Simulation summary

CC(O)O(ads) → CO2(ads) + C(ads) on Mo(321) by rev-vdW-DF2 (remark: not checked against measurements) -> reaction energy (each species adsorbed separately) 0.05 eV
amorphous HfO2 with 6.7 OH per nm², reaction O-H* + HfCp2Cl2 → O-Hf(C5H5)2Cl* + HCl (HfCp2Cl2 = dichlorobis(cyclopentadienyl)hafnium) at a full inhibitor layer of bis(dimethylamino)dimethylsilane (bound by SiMe2(NMe2)2 + H* → SiC4H12N* + C2H7N; 1.7 per nm²), 1.19 nm² cell by optB88-vdW//r²SCAN+rVV10 (remark: not checked against measurements; one patch of a glass that a learned potential made) -> reaction energy (from the separated reactants to the separated products) 1.08 eV
surface reaction SiH4* → SiH3* + H* on the silicon-terminated (111) face of C54-phase TiSi2 at an initial CH3CH(CH3)O coverage of 4.4 per nm², supercell area of 1.36 nm² by r²SCAN+rVV10//rev-vdW-DF2 (remark: not checked against measurements; the surface itself rearranges; the layer rearranges into a lower form than its reference; an adsorbed state may be short-lived; it may split as it lands; the layer has a lower arrangement that the search missed; the search may have missed a lower arrangement of the layer) -> reaction energy (each species adsorbed separately) -0.04 eV
surface reaction AlH3Cl_ads → AlH3_ads + Cl_ads on single-crystal Ir(111) by rev-vdW-DF2 (remark: this method puts whole depositions too far uphill; a bond is so stretched that an adsorbate may be little more than its pieces) -> reaction energy (each species adsorbed separately) 1.01 eV
the reaction CH3CH2CH2CH* → CH3CH2CH2C* + H* on Al/Rh-terminated RhAl(110) by RPBE//rev-vdW-DF2 (remark: not checked against measurements) -> reaction energy (each species adsorbed separately) -0.21 eV
phosphosilicate glass (PSG) with P:Si = 1:8 (Si32P4O74 model), reaction P-O + H2 → P-H + H-O of one molecule with one P-O bond, local environment of one typical 1.55 Å bond: 4 O around the attacked P, 1 P and 1 Si around the departing O, with a 145° bond angle at the latter by r²SCAN on r²SCAN+rVV10 geometries (remark: the same calculation in r2SCAN+rVV10 missed its lab check on reaction energies; the glass is a bond-switching model) -> reaction energy (from the free gas and the empty glass, negative if favourable) 0.52 eV
dissociation of adsorbed SiH3Cl into adsorbed SiH2Cl and an adsorbed H atom on Ni-terminated δ-Ni2Si(100) (axes b < a < c) by rev-vdW-DF2 (remark: not checked against measurements) -> reaction energy (each species adsorbed separately) -0.38 eV
hydroxylated hexagonal La2O3(0001), with 10.0 OH per nm², reaction O-H* + O-Hf(C5H5)(NMe2)2* → (O)2Hf(C5H5)(NMe2)* + HNMe2 (later ligand exchange; following O-H* + HfCp(NMe2)3 → O-Hf(C5H5)(NMe2)2* + HNMe2; the grafted Hf is bonded to one O and one OH of the surface), 1.20 nm² cell by HSE06-D3(BJ)//r²SCAN+rVV10 (remark: not checked against measurements) -> reaction energy (to the separated products) 0.50 eV, reaction energy (to the separated products, at the best site found) 0.44 eV, reaction energy (to the adsorbed products, before desorption) -0.11 eV, desorption energy of the gaseous product 0.61 eV
Cu(100), with half a layer of Cl in fourfold hollows (c(2×2)), reaction SiMe3(NMe2) → C5H14NSi* + H* (by C-H scission, on the surface's metal atoms; SiMe3(NMe2) = (dimethylamino)trimethylsilane), 1.01 nm² cell by optB88-vdW//r²SCAN+rVV10 (remark: not checked against measurements) -> reaction energy (from the separated reactants to the adsorbed products) 0.05 eV
reaction Mo(cyclo[CCHCHCHCHCH])(C6H6)* → Mo(C6H6)* + cyclo[CCHCHCHCHCH]* on Mo/N-terminated β-Mo2N(001) by r²SCAN+rVV10//rev-vdW-DF2 (remark: this method puts whole depositions too far uphill) -> reaction energy (each species adsorbed separately) 0.92 eV
elementary step CH3OH* + * → CH3* + OH* on Ni(111) by r²SCAN+rVV10//rev-vdW-DF2 (remark: not checked against measurements) -> reaction energy (each species adsorbed separately) -1.07 eV
the reaction CHCHCHCHCH* → CHCHCHCH* + CH* on Si-terminated hexagonal MoSi2(10-11) by optB88-vdW//rev-vdW-DF2 (remark: not checked against measurements) -> reaction energy (each species adsorbed separately) 0.08 eV
bare (110) face of tungsten, reaction HfI4 → HfI3* + I* at a full inhibitor layer of butanethiol (bound by BuSH → C4H9* + S* + ½ H2; 2.7 per nm²), surface cell area 1.48 nm² by r²SCAN+rVV10 (remark: not checked against measurements; the inhibitors move aside, over an unknown barrier) -> reaction energy (from the separated reactants to the adsorbed products) -1.46 eV
Si(100)-(2×1) slab fully F-capped at the dimers, one F per dimer atom, etch step (*Si)SiF3 + F(g) → *Si• + SiF4(g) (F• breaking the last Si-Si back bond; once the site has reacted with 2 F2), 1.18 nm² supercell by rev-vdW-DF2//r²SCAN+rVV10 (remark: not checked against measurements) -> reaction energy (from the separated reactants to the separated products) -4.55 eV
*RuOF4 + *B → *RuOF3 + *BF on Ru(0001) by r²SCAN+rVV10//rev-vdW-DF2 (remark: this method puts whole depositions too far uphill) -> reaction energy (each species adsorbed separately) -1.62 eV
elementary step CHCHCCH* + * → CHCHC* + CH* on Rh(211) by optB88-vdW//rev-vdW-DF2 (remark: not checked against measurements) -> reaction energy (each species adsorbed separately) -0.54 eV